Simulation summary

compound	case	theory	Ta-N distance [Å]	Ta-Br distance (center to ligand) [Å]	Br-Ta-Br angle [degrees]	Br-Ta-N angle [degrees]
gaseous Ta(NtBu)Br2⁺	singlet, cation of: dibromo(tert-butylimido)tantalum	ωB97X-D3(BJ)	1.714	2.377	110	105